DFT results

ωB97M-V//ωB97X-D3(BJ) predicts that the MoF4(SH) + F⁺ dissociation channel of the isolated, rearranged MoF5(SH)⁺ ion (remark: not checked against measurements) has a dissociation energy at 0 K of 10.56 eV.

ωB97M-V//ωB97X-D3(BJ) predicts that the gas-phase dissociation Cu(OH)(dmap)⁺ → Cu(OH) + dmap⁺ (rearranged) (dmap: 1-dimethylamino-2-propoxo) (remark: not checked against measurements; a ground state's spin is unsure; the ion is at best metastable) has a dissociation energy at 0 K of -0.23 eV.

ωB97M-V//ωB97X-D3(BJ) predicts that the gas-phase dissociation GeF4(thf)⁺ (in loosely held pieces) → GeF4⁺ + THF (thf: tetrahydrofuran) (remark: not checked against measurements) has a dissociation energy at 0 K of 5.66 eV.

ωB97M-V//ωB97X-D3(BJ) predicts that IrI(CO)2⁻(g) → Ir(CO)2(g) + I⁻(g) (remark: not checked against measurements) has a dissociation energy at 0 K of 1.87 eV.